At the r2SCAN level, cubic LiHfCoGe (F-43m) shows a harmonic average of the effective mass of holes over crystal directions of 1.103 m0, a Hill-averaged shear modulus G<sub>H</sub> of 89.70 GPa, an E<sub>VRH</sub> of 224.7 GPa, a second-order elastic constant C<sub>11</sub> of 244.8 GPa and a second-order elastic constant C<sub>12</sub> of 104.4 GPa.
At the optPBE-vdW level, monoclinic Lu<sub>2</sub>In<sub>2</sub>SeS<sub>5</sub> (Cm) shows a harmonic average of the effective mass of holes over crystal directions of 0.567 m0.
According to r2SCAN, monoclinic Li<sub>4</sub>Sr<sub>4</sub>As<sub>3</sub>P (Pm) (at p = 2 GPa) has a harmonic average of the effective mass of holes over crystal directions of 0.354 m0.
At the PBEsol level, orthorhombic SnBrCl (Cmmm) shows a harmonic average of the effective mass of holes over crystal directions of 0.620 m0.